Simulation summary

- (210) Na16W7TeO32 surface in #215: r2SCAN meta-GGA surface energy 0.66 J/m²
- Na4GaVN4 in #23: r2SCAN meta-GGA heat of formation -0.54 eV per atom
- Th2Fe2I in P63/mmc: r2SCAN meta-GGA (remark: the magnetic order is undecided) net magnetization 0.00 μB per atom
- MnIr3Ga2 in Immm: r2SCAN meta-GGA maximum local magnetic moment 3.84 μ_B, saturation magnetization 0.00 T, spin polarization ratio at the Fermi energy (absolute value) 0.00 %, E(lowest non-FM order) − E(FM) -23 meV per magnetic atom
- Ti8Al2Sn3N4 in #6: r2SCAN meta-GGA shear elastic modulus 99 GPa, Young modulus 245 GPa
- (001) Y2Hf2N3 surface in #12: r2SCAN meta-GGA workfunction 3.75 eV
- Cs2RbTeF in Imma: HSE06 hybrid DFT calculated VBM–CBM gap 2.92 eV
- LaTeF in #194: r2SCAN+rVV10 D_calc 6.59 g/cm³, E_hull (compound itself excluded from the hull) 8 meV atom⁻¹, cohesive energy 5.63 eV per atom
- NaBa3BiO6 in #167: DFT (PBEsol) calculated VBM–CBM gap 2.05 eV
- (100) HgBeSiO4 surface in #82: r2SCAN meta-GGA (remark: may be polar) surface energy 1.95 J/m²
- La7O8Te2 in #107: r2SCAN+D4 average volume per atom 22.6 Å³/atom
- Ni3Ru2Al6 in #71: DFT-LDA shear elastic modulus 104 GPa, Young modulus 261 GPa
- (211) Gd2Zr2O7 pyrochlore surface: r2SCAN meta-GGA surface energy 1.56 J/m²
- Ba3TaF11 in #63: r2SCAN+rVV10 average volume per atom 14.4 Å³/atom
- Cs2Sr2TiTa2O10 in #42: r2SCAN meta-GGA shear elastic modulus 50 GPa, Young modulus 121 GPa
- Hf12CdPbGe4C6 in #174: r2SCAN meta-GGA shear elastic modulus 98 GPa, Young modulus 242 GPa
- Zn16IrP7N24 in #6: r2SCANh average volume per atom 10.6 Å³/atom
- Sr7CuPd8F48 in #2: HSE06 hybrid DFT calculated VBM–CBM gap 3.63 eV
- K2MgZnAs2 in #115: HSE06+D3 average volume per atom 23.6 Å³/atom
- (100) Sc3WRu4 surface in #123: r2SCAN meta-GGA surface energy 2.44 J/m²
- LiNiSn in #59: r2SCAN meta-GGA average volume per atom 14.8 Å³/atom
- WPt in #10: DFT (PBEsol) bulk modulus B_0 309 GPa
- Ga6Te5Se in Cmc21, (110) surface: r2SCAN+rVV10 surface energy 0.71 J/m²
- C40 TaSi2 in P6222, (0001) surface, slab: large: r2SCAN meta-GGA E_ads(H) from r2SCAN -0.42 eV
- CsSc3Te5 in #12: r2SCAN+rVV10 average volume per atom 33.0 Å³/atom
- Ru4ZnAl2Sn in P4/mmm, (112) surface: r2SCAN+rVV10 workfunction 4.79 eV
- Na3LiMo6Se8 in P-1, (010) surface: r2SCAN meta-GGA (remark: may be polar) surface energy 0.56 J/m²
- Li12Mo6O23Se in #1: HSE06 hybrid DFT average volume per atom 14.0 Å³/atom
- Sc2Si2Te3Se2S in #1: r2SCAN+rVV10 bulk modulus B_0 27 GPa
- HfSiAs in #129, compare: mixture: BEEF-vdW against the same mixture relaxed again formation energy from competing phases (BEEF-vdW) -24 meV atom⁻¹
- (051) Pt3InGa5 surface in #44: r2SCAN meta-GGA surface energy 0.98 J/m²
- monoclinic Y2O3 in C2/m: r2SCAN meta-GGA static dielectric constant ε_0 20.6 [experiment: Y2O3 (Ia-3): static permittivity 15 (gate dielectric)]